Q: What does r²SCAN+rVV10 give for Na3VS4 (space group P-421c)?
A: The density is 2.41 g/cm³, the energy above competing phases is 19 meV/atom and the cohesive energy is 3.80 eV/atom.

Task: estimate the r²SCAN+rVV10 result for Cs2SeBr2Cl4 (space group I4/mmm, #139).
Answer: formation energy -1.33 eV/atom

Task: estimate the r2SCAN result for lithium antimonate (space group C2/m, #12).
Answer: electronic permittivity by r2SCAN 3.26

Task: estimate the r2SCAN result for Ca2BeSi3N6 (space group P1).
Answer: volume 10.8 Å³/atom

Q: What does r²SCAN+rVV10 give for Ni3CsAs3 (space group P63/m, #176)?
A: The density is 5.73 g/cm³, the cohesive energy is 3.88 eV/atom and the states at Fermi level is 0.532 per eV per atom.

Q: What does r²SCAN+rVV10 give for Zr2AlC MAX phase (space group P63/mmc)?
A: The volume is 17.3 Å³/atom.

Task: estimate the r²SCAN+rVV10 result for Li2MgO2 (space group P-3m1).
Answer: net magnetic moment 0.00 μB/atom

Task: estimate the BEEF-vdW result for SnYbSb (space group Cmcm, #63).
Answer: density 8.31 g/cm³ and states at Fermi level 0.75 per eV per atom

Q: What does r²SCAN+U give for Li3FeMoO5 (space group P-1)?
A: The density is 4.53 g/cm³ and the energy above competing phases is 18 meV/atom.

Task: estimate the r2SCAN result for Tl3SeO4H (space group R3m, #160).
Answer: formation energy -0.88 eV/atom

Task: estimate the rev-vdW-DF2 result for Li4H3 (space group R3m, #160).
Answer: volume 9.6 Å³/atom

Q: What does HSE06 give for AlCaSiH (space group P3m1, #156)?
A: The calculated least direct gap is 1.68 eV.

Q: What does r2SCAN give for Ce3ThN4Te2 (space group P4mm)?
A: The formation energy is -1.86 eV/atom.

Q: What does r²SCAN+D3 give for antimony tribromide (space group R3, #146)?
A: The density-of-states mass of the electrons is 2.806 mₑ, the electron mass in the lightest direction is 0.733 mₑ, the electron mass in the heaviest direction is 1.392 mₑ, the electrons' distance to the next band at their edge is 0.02 eV, the density-of-states mass of the holes is 1.416 mₑ and the hole mass in the lightest direction is 1.33 mₑ.

Task: estimate the r2SCAN result for Na2Sr2Ti4VSi2O20P (space group C2, #5).
Answer: shear modulus 50 GPa

Task: estimate the time-dependent r²SCAN result for LiCl3 (space group Pnma, #62).
Answer: main peak of electron energy loss by TDDFT 20.8 eV

Q: What does r2SCAN give for TiSrGeO5 (space group Cc, #9)?
A: The density is 4.68 g/cm³, the energy above competing phases is -18 meV/atom and the cohesive energy is 5.93 eV/atom.

Q: What does HSE06+D3 give for In2Bi2TeSe5 (space group R3m, #160)?
A: The formation energy is -0.49 eV/atom.

Q: What does PBEsol give for Ru3Zr2Sb2 (space group R3m, #160) (temperature: 300)?
A: The lattice thermal conductivity in its best direction at 300 K by the Boltzmann equation in PBEsol is 11.35 W/(m K), the lattice thermal conductivity in its worst direction at 300 K by the Boltzmann equation in PBEsol is 9.96 W/(m K), the ratio of the best direction's lattice thermal conductivity to the worst's at 300 K by the Boltzmann equation in PBEsol is 1.14, the mean lattice thermal conductivity with one isotope of each element at 300 K by the Boltzmann equation in PBEsol is 11.72 W/(m K), the mean width of the phonons, as a share of their frequency, at 300 K by the Boltzmann equation in PBEsol is 0.4 % and the share of the lattice thermal conductivity that is tunnelling between modes at 300 K by the Boltzmann equation in PBEsol is 1 %.

Task: estimate the r2SCAN result for NaNbS2 (space group P63/mmc) (temperature: 300).
Answer: share of the heat-carrying phonons' scattering that is by four-phonon collisions at 300 K by the Boltzmann equation in r2SCAN 9 % and free path beyond which half of the heat is carried at 300 K by the Boltzmann equation in r2SCAN 34.3 nm

Q: What does r²SCAN+rVV10 give for CuI (space group P-3m1)?
A: The net magnetic moment is 0.00 μB/atom.

Q: What does r²SCAN, for the best-conducting or the mean polarisation give for PdMgSr (space group P4/nmm, #129)?
A: The energy of the lowest plasmon for the best-conducting or the mean polarisation is 6.65 eV.

Task: estimate the HSE06 result for TiCu2Tl2Se4 (space group P42/mcm, #132).
Answer: calculated least direct gap 1.91 eV

Q: What does HSE06 give for ZnCuSmAs2 (space group P3m1, #156) (remark: 4f levels left out)?
A: The calculated band gap is 0.28 eV.